PBEsol predicts that LiNbO3-type ZnGeO3 in R3c (at 4.5 GPa) has a hole mass (harmonic mean over directions) of 2.453 m_e.
rev-vdW-DF2 gives AlSbSe in P21/m (same cell size and shape as AlAsSe) (remark: doubtful) a hole mass (harmonic mean over directions) of 0.272 m_e.
N12 predicts that cubic CaSiO3 perovskite in Pm-3m (at 9 GPa) has a hole mass (harmonic mean over directions) of 0.898 m_e.
MGGAC predicts that C10H12O8 in P-1 (under an applied pressure of 6 GPa) has a hole mass (harmonic mean over directions) of 3.292 m_e.
optB88-vdW predicts that beta-cristobalite silicon dioxide in I-42d has a hole mass (harmonic mean over directions) of 2.720 m_e.
SG4 gives ordered Ta0.5Nb0.5I3Br in C2 (+1.5% strain applied along the [010] axis) (remark: doubtful) a hole mass (harmonic mean over directions) of 0.884 m_e.
MVS gives Ba5Sb2OSe in P4/mmm a hole mass (harmonic mean over directions) of 0.338 m_e.
HSE06 gives SrTeWO6 in P3 (remark: doubtful) a hole mass (harmonic mean over directions) of 4.675 m_e.